DFT results

Q: What does HSEsol give for RhNbO$_4$ (space group Pna2$_1$)?
A: The magnetic moment per atom is 0.0 μB per atom.

Q: What does DFT (r2SCAN) give for AcTiO$_3$ (space group I4/mcm) (remark: the magnetic order is undecided)?
A: The magnetic moment per atom is 0.0 μB per atom.

Q: What does DFT (r2SCAN) give for ScV$_4$C$_4$ (space group I4/m)?
A: The magnetic moment per atom is 0.0 μB per atom.

Task: estimate the r²SCAN+rVV10 result for La$_6$XeO$_{12}$ (space group R$\bar{3}$).
Answer: magnetic moment per atom 0.0 μB per atom

Task: estimate the r²SCAN+rVV10 result for Pd$_2$Ta$_5$Mo$_2$N$_6$ (space group R3m).
Answer: magnetic moment per atom 0.0 μB per atom

Task: estimate the DFT (r2SCAN) result for Bi$_2$Si$_4$O$_{11}$ (space group P4$_2$/m).
Answer: magnetic moment per atom 0.0 μB per atom

Task: estimate the DFT (r2SCAN) result for Re2MnOsIr4 (space group Pmma).
Answer: magnetic moment per atom 0.0 μB per atom

Q: What does DFT (r2SCAN) give for ZrZnGa22As24 (space group Imm2)?
A: The magnetic moment per atom is 0.0 μB per atom.

Task: estimate the r²SCAN+rVV10 result for I-copper tungsten selenide.
Answer: magnetic moment per atom 0.0 μB per atom

Task: estimate the r²SCAN+rVV10 result for LaBi$_2$ (space group Cmce).
Answer: magnetic moment per atom 0.0 μB per atom

Task: estimate the r²SCAN+rVV10 result for Ru$_3$Ga$_2$Sb$_5$ (space group I$\bar{4}$3m).
Answer: magnetic moment per atom 0.0 μB per atom

Q: What does hybrid DFT (HSE06) give for Li$_2$Sr(O$_2$)$_2$ (space group C2/m)?
A: The magnetic moment per atom is 0.0 μB per atom.